We ran r²SCAN on an In atom (neighbours O at 2.10, 2.12, 2.28 and 2.30 Å; nearest metal Ga at 3.22 Å; 2.1 Å from the defect) with the most spin in its sphere at an O vacancy (charge +1; the missing O was bonded to 4 In; nearest metals In at 2.1 Å, In at 2.2 Å, In at 2.6 Å, In at 2.6 Å and In at 3.7 Å) in amorphous indium gallium zinc oxide with an atomic ratio of In:Ga:Zn = 3:1:1 (remark: not checked against measurements; a learned potential made the glass; the structure isn't a minimum in HSE06; it may ionize in a larger cell; this method's Ga and In couplings were 30 to 70% too small in two measured radicals; the isotropic part lacks core polarization; this form is never the stable one in HSE06) and found that its isotropic hyperfine interaction with the indium-115 nucleus is 2393 MHz, its ¹¹⁵In A-tensor principal value (smallest by absolute value) is 2339 MHz, its principal value of A(¹¹⁵In) with the second-largest magnitude is 2346 MHz and its largest-magnitude eigenvalue of the In-115 hyperfine matrix is 2492 MHz.